Simulation summary

When monoclinic IrSn5Ga19O40 in No. 8 is calculated with r2SCANh, the calculated E_gap is 1.86 eV.
When NaHoSnGeTe4 in P2/m is calculated with r2SCAN+rVV10, the shear modulus of elasticity is 21 GPa and the modulus of elasticity is 51 GPa.
We ran r2SCAN meta-GGA on tetragonal Sn5Zn2P8 in No. 111 and found that its shear modulus of elasticity is 37 GPa and its modulus of elasticity is 90 GPa.
We ran r2SCAN meta-GGA on trigonal Ti4In2Sc3Mn2N8 in No. 164 and found that its E_form is -1.56 eV/atom.
We ran r2SCAN meta-GGA on tetragonal Al2Zn2S5 in No. 119 and found that its E_form is -1.06 eV/atom.
We ran r2SCAN meta-GGA on cubic Ti2Sc2O7 in No. 227 and found that its compression modulus is 211 GPa.
When orthorhombic Pd3S in No. 63 is calculated with HSE06 hybrid DFT, the calculated E_gap is 0.00 eV.
When trigonal silicon diselenide in No. 164 is calculated with optB86b-vdW, the magnetic moment per atom is 0.00 μB/atom.
We ran r2SCAN+rVV10 on interstitial H in SrBi4Te4 in P-3m1 and found that its effective volume of one added hydrogen atom is -1.7 Å³ and its ΔM_tot of the cell on adding one H atom is 0.00 μ_B.
When monoclinic TcIn22SiAs8Te24 in No. 8 is calculated with r2SCAN+rVV10, the maximum local moment m_max is 3.11 μ_B, the μ_0M_s is 0.00 T and the E(lowest non-FM order) − E(FM) is -5 meV per magnetic atom.
We ran r2SCAN meta-GGA on a neutral vacancy on the Zn sublattice (V_Zn) in cubic zinc disulfide in No. 205 (Zn-rich) and found that its formation energy E_f is 2.38 eV.
We ran r2SCAN meta-GGA on orthorhombic Sc2Ge3Te in No. 63 and found that its shear modulus of elasticity is 48 GPa and its modulus of elasticity is 117 GPa.